Ge4SeS3 [P-1], Ru on Ge's site, an ordered alloy, on the 2i site with 3 S neighbours at a mean 2.44 Å / DD-RSH-CAM (remark: a charge may not be stable) / emission FWHM at 300 K for hole capture in charge state -1: 0.37 eV